Computed values

Formula & Symmetry & System & Method & Volume [Å^3/atom] \\
\hline
orthorhombic Cu3Ge & - & +2.4% uniaxial strain along [010] & r2SCAN & 12 \\
FeRhPt & P4/nmm & - & PBEsol & 13 \\